{"compound": "RbTlIn2I4", "space_group": "P2/m", "system": "Cd substituting for Tl, 1 in 4", "method": "optPBE-vdW", "remark": "doubtful: it includes the strain energy of another functional's geometry", "substitution energy [eV]": 1.34}
{"compound": "CuPtF6", "space_group": "P-1", "system": "point defect Cr_Pt, 1 in 6", "method": "SOGGA11-X", "calculated gap between filled and empty levels [eV]": 4.957, "net spin moment of the cell [μB]": 8, "largest spin moment on one atom [μB]": 1.986}
{"compound": "tetragonal MgF2", "method": "HSE06", "calculated band gap [eV]": 9.39, "observed": "band gap = 12.2 eV"}
{"compound": "YScCr2O8(100) surface", "space_group": "I-4m2", "system": "6.9 Å film", "method": "PBEsol", "work function [eV]": 5.03}
{"compound": "Ta3V3N10", "space_group": "Amm2", "method": "HSE06", "remark": "doubtful: it includes the strain energy of another functional's geometry", "energy of mixing from Ta3N5 and V3N5 in the Cmcm structure [meV/atom]": 35.41}
{"compound": "CdSnP2 chalcopyrite", "method": "LC-ωPBE", "calculated widest gap near the Fermi level [eV]": 5.645, "calculated gap between filled and empty levels [eV]": 5.645, "observed": "band gap = 1.23 eV (77 K, direct, A transition, photoluminescence)"}
{"compound": "HfTi3Pd2", "space_group": "P4mm", "method": "r2SCAN+rVV10", "density of states within about 0.2 eV of the Fermi level [states/eV per atom]": 0.626}
{"compound": "Pd6AuIn8", "space_group": "R-3", "method": "PBEsol", "lowest optical phonon at the zone centre (negative if imaginary) [cm⁻¹]": 28.99}
{"compound": "YPd5Si", "space_group": "P4/mmm", "system": "point defect Si_Pd (q = 0) (11-fold site), 28-atom cell, from the pure elements", "method": "HSE06", "remark": "doubtful: it includes the strain energy of another functional's geometry", "formation energy [eV]": 2.24}
{"compound": "Sr2OTe(010) surface", "space_group": "Cmcm", "system": "14.6 Å film", "method": "HISS", "electron affinity [eV]": 1.28}
{"compound": "NbW2MoSe8", "space_group": "Cm", "system": "neutral Nb-on-W antisite (site 2 of 2), 24-atom cell", "method": "HSE06+D3(BJ)", "density of states within about 0.4 eV of the Fermi level [states/eV per atom]": 0.324}
{"compound": "TaNb4Ga3", "space_group": "I4/mcm", "method": "HSE06", "remark": "doubtful: it includes the strain energy of another functional's geometry", "formation energy [eV per atom]": -0.42}
{"compound": "Mg4Rh2AuCu", "space_group": "R-3m", "system": "neutral Mg vacancy (14-fold site), 32-atom cell, from the pure elements", "method": "PBEsol", "formation energy [eV]": 2.54}
{"compound": "ScPdSi", "system": "film, in (11-20) orientation,, about 11 Å thick (on the ordered crystal's own axes), with Ag for the outermost Pd", "method": "HSEsol", "calculated band gap [eV]": 0.00}
{"compound": "WReS4", "space_group": "Pmmn", "method": "rVV10", "density of states within about 0.4 eV of the Fermi level [states/eV per atom]": 0.427, "shear modulus (Hill average) [GPa]": 31.47, "Young's modulus (Hill average) [GPa]": 78.63, "Poisson's ratio (Hill average)": 0.249}
{"compound": "HfZrCS", "space_group": "P-6m2", "system": "point defect F_S (next to 6 Hf), 1 in 8", "method": "LDA", "density of states within about 0.4 eV of the Fermi level [states/eV per atom]": 0.292}
{"compound": "SrMgAg2Zn2(11-20) surface", "space_group": "P-3m1", "system": "9.0 Å film", "method": "BEEF-vdW", "work function [eV]": 3.76}
{"compound": "V7Ru5", "space_group": "Cmmm", "method": "PBEsol", "formation energy [eV per atom]": -0.29}
{"compound": "TaWMoSi6(110) surface", "space_group": "I4mm", "system": "6.8 Å film", "method": "r2SCAN+SOC", "work function [eV]": 4.19}
{"compound": "MgLaNi2As2", "space_group": "P-3m1", "method": "HSE06", "remark": "doubtful: it includes the strain energy of another functional's geometry", "formation energy [eV per atom]": -0.92}
{"compound": "Zn2In3", "space_group": "P4/mbm", "method": "r2SCAN", "volume [Å³ per atom]": 21.8}
{"compound": "CoAu8(100) surface", "space_group": "I4/mmm", "system": "8.7 Å film", "method": "r2SCAN", "remark": "not the ground state", "magnetic moment [μB per atom]": 0.24}
{"compound": "SrAg2Te2(11-20) surface", "space_group": "P-3m1", "system": "6.9 Å film", "method": "r2SCAN", "electron affinity [eV]": 2.78}
{"compound": "NiAgCu4Al2(11-20) surface", "space_group": "R3m", "system": "8.3 Å film", "method": "PBEsol", "surface energy [J/m²]": 1.51}